Relaxed structures from a DFT study of N2O adsorbed on Ru(0001) precovered with 5.9 Cl per nm²

They can include metastable forms and reference structures, such as a clean host or a free molecule. Learned potentials proposed many of the starting structures, and made any amorphous part.

A slab (Cl6N2ORu64), relaxed in rev-vdW-DF2 with the first 32 atoms held:
73
Lattice="10.8425 0 0 -5.4212 9.3898 0 0 0 25" pbc="T T F"
Ru 0 1.565 6
Ru 2.711 1.565 6
Ru 5.421 1.565 6
Ru 8.132 1.565 6
Ru -1.355 3.912 6
Ru 1.355 3.912 6
Ru 4.066 3.912 6
Ru 6.777 3.912 6
Ru -2.711 6.26 6
Ru 0 6.26 6
Ru 2.711 6.26 6
Ru 5.421 6.26 6
Ru -4.066 8.607 6
Ru -1.355 8.607 6
Ru 1.355 8.607 6
Ru 4.066 8.607 6
Ru 1.355 0.783 8.138
Ru 4.066 0.783 8.138
Ru 6.777 0.783 8.138
Ru 9.487 0.783 8.138
Ru 0 3.13 8.138
Ru 2.711 3.13 8.138
Ru 5.421 3.13 8.138
Ru 8.132 3.13 8.138
Ru -1.355 5.477 8.138
Ru 1.355 5.477 8.138
Ru 4.066 5.477 8.138
Ru 6.777 5.477 8.138
Ru -2.711 7.825 8.138
Ru 0 7.825 8.138
Ru 2.711 7.825 8.138
Ru 5.421 7.825 8.138
Ru 5.434 1.547 10.254
Ru 0.003 1.56 10.273
Ru 2.715 1.565 10.257
Ru 8.131 1.554 10.274
Ru -1.354 3.895 10.269
Ru 1.353 3.91 10.258
Ru 4.074 3.911 10.257
Ru 6.785 3.929 10.291
Ru -2.737 6.266 10.295
Ru 0.012 6.264 10.277
Ru 2.707 6.263 10.275
Ru 5.426 6.263 10.251
Ru -4.048 8.605 10.273
Ru -1.341 8.598 10.261
Ru 1.364 8.601 10.273
Ru 4.075 8.596 10.297
Ru 1.359 0.776 12.311
Ru 4.076 0.797 12.299
Ru 6.802 0.773 12.324
Ru 0.03 3.143 12.327
Ru 2.726 3.124 12.308
Ru 5.403 3.083 12.307
Ru 8.122 3.14 12.327
Ru 1.335 5.426 12.331
Ru 4.007 5.44 12.31
Ru -1.385 5.463 12.291
Ru -0.01 7.823 12.331
Ru -2.632 7.862 12.344
Ru 9.454 0.809 12.356
Ru 2.729 7.768 12.401
Ru 5.45 7.932 12.402
Ru 6.764 5.458 12.457
N 5.262 6.349 13.58
Cl 4.13 2.344 14.264
Cl 8.136 4.635 14.309
N 4.107 6.112 14.338
O 3.305 7.203 14.336
Cl 7.965 0.972 14.392
Cl 0.804 4.222 14.376
Cl -1.289 7.869 14.387
Cl -4.924 9.342 14.384

A slab (Cl6N2ORu64), relaxed in rev-vdW-DF2 with the first 32 atoms held:
73
Lattice="10.8425 0 0 -5.4212 9.3898 0 0 0 25" pbc="T T F"
Ru 0 1.565 6
Ru 2.711 1.565 6
Ru 5.421 1.565 6
Ru 8.132 1.565 6
Ru -1.355 3.912 6
Ru 1.355 3.912 6
Ru 4.066 3.912 6
Ru 6.777 3.912 6
Ru -2.711 6.26 6
Ru 0 6.26 6
Ru 2.711 6.26 6
Ru 5.421 6.26 6
Ru -4.066 8.607 6
Ru -1.355 8.607 6
Ru 1.355 8.607 6
Ru 4.066 8.607 6
Ru 1.355 0.783 8.138
Ru 4.066 0.783 8.138
Ru 6.777 0.783 8.138
Ru 9.487 0.783 8.138
Ru 0 3.13 8.138
Ru 2.711 3.13 8.138
Ru 5.421 3.13 8.138
Ru 8.132 3.13 8.138
Ru -1.355 5.477 8.138
Ru 1.355 5.477 8.138
Ru 4.066 5.477 8.138
Ru 6.777 5.477 8.138
Ru -2.711 7.825 8.138
Ru 0 7.825 8.138
Ru 2.711 7.825 8.138
Ru 5.421 7.825 8.138
Ru 0.012 1.569 10.282
Ru 2.705 1.559 10.269
Ru 5.425 1.558 10.261
Ru 8.137 1.573 10.269
Ru -1.349 3.9 10.281
Ru 1.351 3.913 10.28
Ru 4.076 3.919 10.272
Ru 6.785 3.911 10.271
Ru -2.716 6.258 10.27
Ru 0.012 6.251 10.266
Ru 2.714 6.254 10.27
Ru 5.426 6.257 10.289
Ru -4.064 8.607 10.268
Ru -1.348 8.606 10.265
Ru 1.357 8.608 10.262
Ru 4.076 8.595 10.27
Ru 1.347 0.736 12.337
Ru 4.072 0.796 12.313
Ru 6.79 0.773 12.316
Ru 9.463 0.781 12.303
Ru 2.724 3.104 12.303
Ru 5.409 3.108 12.314
Ru 8.103 3.162 12.339
Ru 6.777 5.44 12.338
Ru -1.335 5.499 12.298
Ru 1.399 5.492 12.338
Ru 4.04 5.496 12.34
Ru -2.687 7.821 12.318
Ru -0.01 7.816 12.312
Ru 2.704 7.847 12.314
Ru 5.453 7.839 12.337
Ru 0.001 3.129 12.39
Cl 8.054 0.06 14.275
Cl 4.057 2.247 14.274
Cl -1.261 7.078 14.274
N -0.007 3.151 14.412
Cl 7.388 4.252 14.4
Cl 2.698 5.543 14.398
Cl -4.664 8.96 14.396
N -0.031 3.18 15.551
O -0.051 3.209 16.739

A slab (Cl6N2ORu64), relaxed in rev-vdW-DF2 with the first 32 atoms held:
73
Lattice="10.8425 0 0 -5.4212 9.3898 0 0 0 25" pbc="T T F"
Ru 0 1.565 6
Ru 2.711 1.565 6
Ru 5.421 1.565 6
Ru 8.132 1.565 6
Ru -1.355 3.912 6
Ru 1.355 3.912 6
Ru 4.066 3.912 6
Ru 6.777 3.912 6
Ru -2.711 6.26 6
Ru 0 6.26 6
Ru 2.711 6.26 6
Ru 5.421 6.26 6
Ru -4.066 8.607 6
Ru -1.355 8.607 6
Ru 1.355 8.607 6
Ru 4.066 8.607 6
Ru 1.355 0.783 8.138
Ru 4.066 0.783 8.138
Ru 6.777 0.783 8.138
Ru 9.487 0.783 8.138
Ru 0 3.13 8.138
Ru 2.711 3.13 8.138
Ru 5.421 3.13 8.138
Ru 8.132 3.13 8.138
Ru -1.355 5.477 8.138
Ru 1.355 5.477 8.138
Ru 4.066 5.477 8.138
Ru 6.777 5.477 8.138
Ru -2.711 7.825 8.138
Ru 0 7.825 8.138
Ru 2.711 7.825 8.138
Ru 5.421 7.825 8.138
Ru 0.007 1.565 10.271
Ru 2.71 1.553 10.271
Ru 5.429 1.566 10.262
Ru 8.132 1.563 10.263
Ru -1.341 3.906 10.266
Ru 1.352 3.916 10.28
Ru 4.069 3.92 10.269
Ru 6.782 3.907 10.265
Ru 2.713 6.247 10.281
Ru -2.712 6.266 10.27
Ru 0.014 6.26 10.281
Ru 5.422 6.258 10.268
Ru -4.062 8.605 10.289
Ru -1.35 8.601 10.271
Ru 1.35 8.599 10.269
Ru 4.082 8.605 10.269
Ru 1.327 0.796 12.34
Ru 4.079 0.804 12.314
Ru 6.791 0.775 12.316
Ru 9.465 0.777 12.315
Ru 0.01 3.085 12.338
Ru 2.74 3.132 12.303
Ru 5.413 3.119 12.314
Ru 8.135 3.144 12.312
Ru -1.364 5.449 12.299
Ru 4.101 5.508 12.337
Ru 6.791 5.459 12.319
Ru -2.679 7.844 12.338
Ru -0.042 7.835 12.339
Ru 2.7 7.846 12.301
Ru 5.424 7.79 12.337
Ru 1.358 5.477 12.389
Cl 8.041 0.037 14.275
Cl 4.146 2.417 14.276
Cl 8.149 4.599 14.274
Cl 0.611 1.931 14.398
N 1.356 5.477 14.411
Cl 4.814 6.6 14.397
Cl -1.344 7.92 14.399
N 1.359 5.474 15.55
O 1.363 5.471 16.739

A slab (Cl6N2ORu64), relaxed in rev-vdW-DF2 with the first 32 atoms held:
73
Lattice="10.8425 0 0 -5.4212 9.3898 0 0 0 25" pbc="T T F"
Ru 0 1.565 6
Ru 2.711 1.565 6
Ru 5.421 1.565 6
Ru 8.132 1.565 6
Ru -1.355 3.912 6
Ru 1.355 3.912 6
Ru 4.066 3.912 6
Ru 6.777 3.912 6
Ru -2.711 6.26 6
Ru 0 6.26 6
Ru 2.711 6.26 6
Ru 5.421 6.26 6
Ru -4.066 8.607 6
Ru -1.355 8.607 6
Ru 1.355 8.607 6
Ru 4.066 8.607 6
Ru 1.355 0.783 8.138
Ru 4.066 0.783 8.138
Ru 6.777 0.783 8.138
Ru 9.487 0.783 8.138
Ru 0 3.13 8.138
Ru 2.711 3.13 8.138
Ru 5.421 3.13 8.138
Ru 8.132 3.13 8.138
Ru -1.355 5.477 8.138
Ru 1.355 5.477 8.138
Ru 4.066 5.477 8.138
Ru 6.777 5.477 8.138
Ru -2.711 7.825 8.138
Ru 0 7.825 8.138
Ru 2.711 7.825 8.138
Ru 5.421 7.825 8.138
Ru 0 1.568 10.259
Ru 2.72 1.567 10.277
Ru 5.419 1.553 10.278
Ru 8.137 1.566 10.261
Ru -1.36 3.904 10.259
Ru 1.363 3.906 10.261
Ru 4.066 3.917 10.263
Ru 6.78 3.912 10.275
Ru 5.425 6.245 10.272
Ru -2.721 6.269 10.284
Ru -0.004 6.277 10.269
Ru 2.712 6.263 10.262
Ru -4.039 8.606 10.284
Ru -1.365 8.609 10.285
Ru 1.349 8.606 10.284
Ru 4.06 8.611 10.271
Ru 1.307 0.802 12.319
Ru 6.84 0.818 12.334
Ru 9.513 0.785 12.31
Ru 2.725 3.129 12.317
Ru 5.394 3.146 12.308
Ru 8.121 3.097 12.324
Ru 0.007 3.154 12.305
Ru -1.344 5.423 12.309
Ru 1.34 5.46 12.305
Ru 4.037 5.509 12.328
Ru 6.78 5.475 12.332
Ru 2.715 7.791 12.331
Ru 5.431 7.836 12.289
Ru 4.063 0.869 12.409
Ru 0.064 7.803 12.419
Ru -2.779 7.747 12.456
N -1.402 8.652 13.607
Cl 0.025 0.21 14.294
Cl 3.986 2.532 14.302
Cl -0.014 4.618 14.265
N -0.328 8.062 14.318
Cl 7.473 1.982 14.389
Cl -3.575 6.465 14.442
Cl 3.4 6.659 14.378
O -0.196 7.994 15.512

A slab (Cl6N2ORu64), relaxed in rev-vdW-DF2 with the first 32 atoms held:
73
Lattice="10.8425 0 0 -5.4212 9.3898 0 0 0 25" pbc="T T F"
Ru 0 1.565 6
Ru 2.711 1.565 6
Ru 5.421 1.565 6
Ru 8.132 1.565 6
Ru -1.355 3.912 6
Ru 1.355 3.912 6
Ru 4.066 3.912 6
Ru 6.777 3.912 6
Ru -2.711 6.26 6
Ru 0 6.26 6
Ru 2.711 6.26 6
Ru 5.421 6.26 6
Ru -4.066 8.607 6
Ru -1.355 8.607 6
Ru 1.355 8.607 6
Ru 4.066 8.607 6
Ru 1.355 0.783 8.138
Ru 4.066 0.783 8.138
Ru 6.777 0.783 8.138
Ru 9.487 0.783 8.138
Ru 0 3.13 8.138
Ru 2.711 3.13 8.138
Ru 5.421 3.13 8.138
Ru 8.132 3.13 8.138
Ru -1.355 5.477 8.138
Ru 1.355 5.477 8.138
Ru 4.066 5.477 8.138
Ru 6.777 5.477 8.138
Ru -2.711 7.825 8.138
Ru 0 7.825 8.138
Ru 2.711 7.825 8.138
Ru 5.421 7.825 8.138
Ru 0.009 1.572 10.274
Ru 2.725 1.563 10.296
Ru 5.421 1.558 10.251
Ru 8.122 1.55 10.291
Ru -1.333 3.911 10.253
Ru 1.365 3.909 10.273
Ru 4.062 3.914 10.274
Ru 6.782 3.906 10.257
Ru 2.713 6.248 10.277
Ru -2.708 6.257 10.256
Ru 0.015 6.252 10.261
Ru 5.422 6.263 10.258
Ru -4.06 8.608 10.273
Ru -1.344 8.593 10.273
Ru 1.337 8.627 10.295
Ru 4.082 8.615 10.269
Ru 9.474 0.787 12.327
Ru 0.022 3.114 12.324
Ru 5.424 3.2 12.311
Ru 8.164 3.17 12.307
Ru -1.363 5.462 12.299
Ru 1.353 5.488 12.331
Ru 4.1 5.521 12.33
Ru 6.79 5.468 12.307
Ru 0.007 7.738 12.344
Ru -2.703 7.826 12.311
Ru 5.425 7.792 12.327
Ru 2.709 7.859 12.291
Ru 3.988 0.705 12.403
Ru 1.316 0.798 12.357
Ru 2.77 3.143 12.401
Ru 6.787 0.804 12.457
N 5.264 1.66 13.581
Cl 8.187 0.028 14.309
N 4.891 2.78 14.337
O 3.544 2.926 14.335
Cl -2.67 4.643 14.264
Cl 0.43 2.007 14.392
Cl 0.678 6.574 14.388
Cl 4.877 6.582 14.376
Cl -2.422 8.985 14.383

A slab (Cl6N2ORu64), relaxed in rev-vdW-DF2 with the first 32 atoms held:
73
Lattice="10.8425 0 0 -5.4212 9.3898 0 0 0 25" pbc="T T F"
Ru 0 1.565 6
Ru 2.711 1.565 6
Ru 5.421 1.565 6
Ru 8.132 1.565 6
Ru -1.355 3.912 6
Ru 1.355 3.912 6
Ru 4.066 3.912 6
Ru 6.777 3.912 6
Ru -2.711 6.26 6
Ru 0 6.26 6
Ru 2.711 6.26 6
Ru 5.421 6.26 6
Ru -4.066 8.607 6
Ru -1.355 8.607 6
Ru 1.355 8.607 6
Ru 4.066 8.607 6
Ru 1.355 0.783 8.138
Ru 4.066 0.783 8.138
Ru 6.777 0.783 8.138
Ru 9.487 0.783 8.138
Ru 0 3.13 8.138
Ru 2.711 3.13 8.138
Ru 5.421 3.13 8.138
Ru 8.132 3.13 8.138
Ru -1.355 5.477 8.138
Ru 1.355 5.477 8.138
Ru 4.066 5.477 8.138
Ru 6.777 5.477 8.138
Ru -2.711 7.825 8.138
Ru 0 7.825 8.138
Ru 2.711 7.825 8.138
Ru 5.421 7.825 8.138
Ru -1.352 3.912 10.249
Ru 2.718 1.548 10.284
Ru 0.008 1.559 10.266
Ru 5.42 1.559 10.254
Ru 8.135 1.555 10.28
Ru 1.359 3.9 10.27
Ru 4.076 3.912 10.262
Ru 6.776 3.91 10.273
Ru -2.7 6.26 10.268
Ru -0.002 6.269 10.28
Ru 2.726 6.264 10.269
Ru 5.424 6.257 10.277
Ru -4.054 8.609 10.274
Ru -1.355 8.607 10.293
Ru 1.364 8.604 10.27
Ru 4.07 8.604 10.283
Ru 1.324 0.791 12.342
Ru 4.089 0.794 12.341
Ru 6.757 0.799 12.323
Ru 9.521 0.776 12.332
Ru -0.032 3.14 12.314
Ru 2.715 3.139 12.307
Ru 5.426 3.113 12.317
Ru 8.164 3.152 12.315
Ru 4.047 5.442 12.328
Ru -1.354 5.457 12.32
Ru 1.379 5.462 12.299
Ru 6.775 5.487 12.314
Ru -2.724 7.8 12.334
Ru 0.03 7.825 12.339
Ru 2.678 7.838 12.34
Ru 5.432 7.801 12.319
Cl 5.417 1.647 14.274
Cl -1.384 3.977 14.276
Cl 2.804 4.585 14.277
Cl 6.834 6.931 14.278
Cl -0.006 0.682 14.383
Cl 1.363 7.715 14.386
O -1.846 8.921 16.165
N -1.525 7.797 16.381
N -1.22 6.721 16.579
